Simulation summary

DFT-r2SCAN gives InSc₂CdN (#123) an average DOS within approximately ±0.2 eV of the Fermi level of 0.379 states/eV per atom, an isotropically averaged Drude plasma energy of 3.644 eV, an in-plane Drude plasma frequency of 3.790 eV, an intraband plasma energy for polarisation parallel to the c axis of 3.332 eV, a mean ρ0 × λ over crystal directions of 19.86 10⁻¹⁶ Ω m² and a ρ0λ within the basal plane of 18.39 10⁻¹⁶ Ω m².